Simulation summary

1. gas-phase dissociation Te(iPr)F → TeF + iPr: r²SCAN-D4//ωB97X-D3(BJ) (remark: not checked against measurements) bond dissociation energy at 0 K 1.96 eV
2. tetragonal (P42/nmc) HfO2 with La on 18.8% of the cation sites and compensating vacancies on 4.69% of the O sites, stress-free, one quasi-random Hf26La6O61 cell: HSE06 on r²SCAN+rVV10 geometries (remark: the same calculation in r2SCAN+rVV10 missed its lab check; the polar phase is strongly distorted; the tetragonal cell is distorted, and is tetragonal only on average) energy relative to the polar orthorhombic Pca2_1 phase -45.8 meV per formula unit
3. the aqueous conversion of [Hf(NH2O)(OH)(H2O)5]²⁺ (dodecahedral, singlet, ligand bound by 1 O on N and 1 amine N) to [Hf(NH2OH)(OH)2(H2O)4]²⁺ (pentagonal bipyramidal, singlet, ligand bound by 1 O on N, protonated at amine N), balanced by liquid water; ligand, in any protonation state: hydroxylamine: ωB97M-V/SMD//B3LYP-D4 with 12 explicit outer waters and a learned potential's vibrations (remark: not checked against measurements; unsure by about 10 kJ/mol) standard Gibbs free energy change at 25 °C 3.0 kJ mol⁻¹
4. Si vacancy near the SiO2/4H-SiC(0001) and (000-1) interfaces, interface 1: SiO2 on the (0001) Si-polar face of 4H-SiC, site 5.8 Å into the 4H-SiC, 4 C neighbours: HSE06 (remark: one site in one model; the defect moves or rebonds away from this site; this method missed its lab check; includes rebonding) configuration-coordinate difference ΔQ between the 0 and -2 charge states 11.0 amu^½ Å